Simulation summary

cubic Zr3TaC4 in No. 221 by PBEsol => enthalpy of formation -0.88 eV atom⁻¹
trigonal BaMg2Sb2 in No. 164 by PBE => enthalpy of formation -0.77 eV atom⁻¹